{"formula": "In₃GaSe₄", "case": "2D slab, +4.8% in-plane uniaxial strain perpendicular to the shortest lattice vector", "xc": "MS2", "theoretical lowest direct bandgap [eV]": 1.486}
{"formula": "BaSi6N8", "sg": "Imm2", "xc": "DFT (PBE)", "theoretical lowest direct bandgap [eV]": 3.699}
{"formula": "aluminum tantalate (AlTaO₄)", "sg": "Cmc2₁", "case": "pressure: 10 GPa", "xc": "r2SCAN meta-GGA", "theoretical lowest direct bandgap [eV]": 3.455}
{"formula": "Ge₂Si₃", "sg": "Cm", "case": "pressure: 3 GPa", "xc": "HSE06 hybrid DFT", "theoretical lowest direct bandgap [eV]": 1.479}
{"formula": "sodium lanthanum titanate (NaLaTi₂O₆)", "sg": "Amm2", "case": "-1.2% isotropic strain within the (010) plane", "xc": "DFT (PBE)", "theoretical lowest direct bandgap [eV]": 2.112}
{"formula": "ScInAl2O6", "sg": "P-3m1", "xc": "GW (G0W0 from PBE)", "theoretical lowest direct bandgap [eV]": 4.680}
{"formula": "Mg₃CdO₄", "sg": "Pm-3m", "case": "-2% isotropic strain within the (001) plane", "xc": "r2SCAN meta-GGA", "theoretical lowest direct bandgap [eV]": 4.040}
{"formula": "BaAg2S2", "sg": "P-3m1", "case": "+3% biaxial strain in the (10-10) plane", "xc": "HSE06@PBE", "theoretical lowest direct bandgap [eV]": 1.808}